At the r2SCAN level, NbP2Pd (Pnma) shows an atomic volume of 15.0 Å³/atom. At the r2SCAN+rVV10 level, C7H14N4O5S (P1) shows a modulus of elasticity in shear of 11.0 GPa, an E-modulus of 28.7 GPa, a transverse contraction ratio of 0.31, a crystal density of 1.72 g/cm^3, a K of 23.1 GPa and an AU of 3.6.